First-principles data

With HISS, we obtain for Si dangling bond back-bonded to two Si and one O near the interface of the HfO₂/SiO₂/Si(001) stack (0.5 Å into the Si from interface 4, the lower (001) face of Si against SiO2, total charge -1, reaction: Si-H + H in a bond of the channel → bare Si + H2) (remark: one path at one site in one model; the bonds that change differ from those named; the products have a lower arrangement; the same calculation in HSE06 missed its lab check) an energy of the final state relative to the neutral dangling bond alone, H2 in the gas and an electron at the conduction edge of Si of 0.11 eV.